Computed values

Q: What does r²SCAN+SOC give for Ta3V3Si2 [#155]?
A: The energy of formation is -0.37 eV per atom.

Task: estimate the LDA result for a two-dimensional crystal of Hf2ZrTiSe8 [#3] (layer number N = 1) (remark: doubtful: it includes the strain energy of another functional's geometry).
Answer: energy of formation -1.26 eV per atom

Q: What does LDA give for Rb2KNb3O9 [#156] (remark: doubtful: it includes the strain energy of another functional's geometry)?
A: The energy of formation is -2.89 eV per atom.

Q: What does BEEF-vdW give for PtCo2CuRuAl5 [#8]?
A: The energy of formation is -0.45 eV per atom.